First-principles data

compound; symmetry; system; theory; remark; result
m-HfO2; -; Ni(i), net spin 1 μB at charge +3 and 0 μB at charge +2; HSE06; the host itself traps this carrier about as well; "(3+/2+) defect level above the top of the valence band 0.50 eV; (3+/2+) defect level below the bottom of the conduction band 5.22 eV"
zinc-blende GaP; F-43m; Au on Ga's site, in its lowest form at each charge; DD-r2SCAN; not checked against measurements; "(1-/2-) defect level above the top of the valence band 1.06 eV; d(ET − EV)/dp, -1/-2 level 6 meV/GPa; pressure derivative of the (-1/-2) level depth below the conduction-band minimum -24 meV/GPa"
sinoite (N2OSi2); -; F(O)-F(O), in its lowest form at each charge; HSE06; "the pair may not be bound; its two charges lie on unlike sites or axes; not checked against measurements"; "(2+/0) defect level above the top of the valence band 3.29 eV; d(ET − EV)/dp, +2/0 level -10 meV/GPa; pressure derivative of the (+2/0) level depth below the conduction-band minimum 68 meV/GPa"
AlN; -; Be(Al)-Si(Al), in its lowest form at each charge; r2SCAN; "its two charges lie on unlike sites or axes; one charge would lose its carrier to a band; not checked against measurements"; "(1+/0) defect level above the top of the valence band -0.02 eV; d(ET − EV)/dp, +1/0 level -16 meV/GPa; pressure derivative of the (+1/0) level depth below the conduction-band minimum 58 meV/GPa"
rutile GeO2; -; Al(Ge)-Al(Ge), in its lowest form at each charge; HSE06; not checked against measurements; "(0/1-) defect level above the top of the valence band 0.24 eV; d(ET − EV)/dp, 0/-1 level -6 meV/GPa; pressure derivative of the (0/-1) level depth below the conduction-band minimum 59 meV/GPa"
ordered Ga0.875Al0.125As; F-43m; Re(Al), an ordered alloy; DD-RSH-CAM; "spin-orbit coupling matters here, and is left out; less sure for a partly filled d or f shell; a charge may not be stable"; "(0/1-) defect level above the top of the valence band 1.60 eV; (0/1-) defect level below the bottom of the conduction band 0.10 eV"
ordered Mg0.5Zn0.5Se; P-4m2; Ta(Mg), an ordered alloy; DD-RSH-CAM; "spin-orbit coupling matters here, and is left out; less sure for a partly filled d or f shell"; "(3+/2+) defect level above the top of the valence band 0.79 eV; (3+/2+) defect level below the bottom of the conduction band 2.96 eV; (2+/1+) defect level above the top of the valence band 1.52 eV; (2+/1+) defect level below the bottom of the conduction band 2.24 eV; (1+/0) defect level above the top of the valence band 3.23 eV; (1+/0) defect level below the bottom of the conduction band 0.52 eV"
MgO; -; Fe(Mg), net spin 5 μB at charge +1 and 4 μB at charge 0; HSE06; -; "(1+/0) defect level above the top of the valence band 2.99 eV; (1+/0) defect level below the bottom of the conduction band 3.55 eV"
rutile O2Sn; P4_2/mnm; Hg(Sn), net spin 2 μB at charge 0 and 1 μB at charge -1; r2SCAN; this method missed its lab check; "(0/1-) defect level above the top of the valence band 0.96 eV; (0/1-) defect level below the bottom of the conduction band 0.82 eV"
rutile (O2Ti); -; Rh(Ti), net spin 1 μB at charge 0 and 0 μB at charge -1; DD-r2SCAN; depends on the cell's size; "(0/1-) defect level above the top of the valence band 1.29 eV; (0/1-) defect level below the bottom of the conduction band 2.18 eV"
rhombohedral AlLaO3; R-3c; B(Al); DD-RSH-CAM; "r2SCAN misplaces the host's 4f levels; the carriers may be the host's own; a charge may not be stable; the host's gap may be too wide"; "(4+/2+) defect level above the top of the valence band 1.61 eV; (4+/2+) defect level below the bottom of the conduction band 4.80 eV; (2+/0) defect level above the top of the valence band 1.81 eV; (2+/0) defect level below the bottom of the conduction band 4.61 eV"
α-Al2O3; -; Ta(i), in its lowest form at each charge; DD-r2SCAN; "the same atoms are lower as another defect; a doubtful state; not checked against measurements"; "(4+/3+) defect level above the top of the valence band 5.09 eV; d(ET − EV)/dp, +4/+3 level 3 meV/GPa; pressure derivative of the (+4/+3) level depth below the conduction-band minimum 47 meV/GPa"